Simulation summary

Within r2SCAN with HSE06 band edges, a P-for-Si substitution (P_{Si}) in alpha-quartz SiO₂ (best-case growth conditions for incorporation, μ_P = 0 eV and μ_Si = -2.63 eV with the elemental standard states as zero) (remark: not checked against measurements) is found to have a formation energy with Fermi level at valence band top (charge +1) of -3.66 eV, a formation energy with Fermi level at valence band top (charge 0) of 2.69 eV, a formation energy with Fermi level at valence band top (charge -1) of 8.18 eV and a formation energy with Fermi level in mid gap of 0.24 eV.